Simulation summary

[DFT-LDA] SnS-type GeS monolayer, at +2% strain along the armchair axis with the other axis held, in a form with the polar displacement turned along the zigzag axis, on the polar form's lattice (remark: not checked against measurements): relative energy E_rel with the polar configuration as reference = 116.56 meV per 4-atom cell
[r²SCAN] an SnS-type monolayer of GeSe, at -2% biaxial strain, in a form with no polar shift, on the polar form's lattice (remark: not checked against measurements; the gap closes away from the polar form, so it's sensitive to the k-mesh): relative energy E_rel with the polar configuration as reference = 625.62 meV per 4-atom cell
[r²SCAN+rVV10] SnS-type SnTe monolayer, lowest form kept from a search in a 2×2 cell, on the polar form's lattice, space group Pmn21 (remark: not checked against measurements; only roughly relaxed, and may have returned to the polar or another known form): relative energy E_rel with the polar configuration as reference = 0.00 meV per 4-atom cell, magnitude of the electrostatic potential step across it = 0.000 V, thickness from atomic positions (z_max − z_min) = 3.05 Å
[GGA-PBEsol] monolayer SnS in the SnS-type structure, at +4% biaxial strain, in a form with the cell's two metals shifted opposite ways, on the polar form's lattice (remark: not checked against measurements): relative energy E_rel with the polar configuration as reference = 39.92 meV per 4-atom cell
[r²SCAN] SnS-type SnSe monolayer, in a form with the polar displacement along the diagonal, on its own relaxed lattice (remark: not checked against measurements): relative energy E_rel with the polar configuration as reference = 27.22 meV per 4-atom cell